First-principles data

Within DFT (r2SCAN), Mn5Si (space group C2/m) is found to have a magnetic moment per atom of 0.00 μB per atom.

Within DFT (r2SCAN), ErSiH (space group Cmcm) is found to have a K_0 of 95 GPa.

Sn3Be8WSi4P16 (space group I-4) was studied in DFT (r2SCAN) (remark: the magnetic order is undecided), where its largest atomic magnetic moment equals 0.98 μB and its spontaneous magnetization equals 0.04 T.

Ta15Zn32BiO72 (space group P3) was studied in DFT (r2SCAN), where its computed VBM–CBM gap equals 2.13 eV.